Calculated properties

Task: estimate the r²SCAN molecular dynamics result for the recoil ejection of SiF from the surface of Si(110), with one H on each top Si atom, then modified (H replaced by F: 7.2 per nm²) (kick along the outward normal to the group SiF as a whole, which has 3 Si-Si bonds to the surface and whose Si lies 1.33 Å below the highest atom, 1.25 nm² cell at 0 K, one trajectory after a recoil of 8.874 eV).
Answer: highest force resisting detachment of SiF from the surface 3.96 eV/Å, SiF displacement along the outward normal at peak force 1.08 Å, ejection angle from the surface normal as the SiF clears the surface 51 °, in-plane translational energy of SiF on leaving the surface 0.47 eV, rotational and vibrational kinetic energy of SiF on leaving the surface 0.03 eV and kinetic energy of the substrate when the SiF group clears the surface 1.53 eV

Task: estimate the r²SCAN molecular dynamics result for the recoil ejection of SiF from the surface of α-quartz SiO2(0001), initially bare and closed by siloxane bridges, with 0.7 HF per nm² added (kick along the outward normal to the group SiF as a whole, which has 3 Si-O bonds to the surface and whose Si lies 1.52 Å below the highest atom, 1.44 nm² cell at 0 K, one trajectory after a recoil of 23.94 eV).
Answer: highest force resisting detachment of SiF from the surface 12.76 eV/Å, SiF displacement along the outward normal at peak force 0.86 Å, ejection angle from the surface normal as the SiF clears the surface 18 °, in-plane translational energy of SiF on leaving the surface 0.37 eV, rotational and vibrational kinetic energy of SiF on leaving the surface 1.38 eV and kinetic energy of the substrate when the SiF group clears the surface 1.28 eV